First-principles data

formula & symmetry & case & method & result \\
\hline
TiTaNbMo3 & Cmm2 & - & PBEsol & density of states within about 0.2 eV of the Fermi level 0.929 states/eV per atom \\
NbWMoSi6 & Imm2 & at p = 8 GPa & r2SCAN & volume 13.3 Å³ per atom \\
Sr2HfSnO6 & I4/m & - & HSE06@PBE & theoretical band gap 5.97 eV \\
MgY2Te4 & P-6m2 & +2% biaxial strain in (0001), no Poisson relaxation & PBE & mean distance to the nearest neighbour 2.895 Å; shortest distance from Mg to its first shell of neighbours 2.890 Å; longest distance from Mg to its first shell of neighbours 3.075 Å \\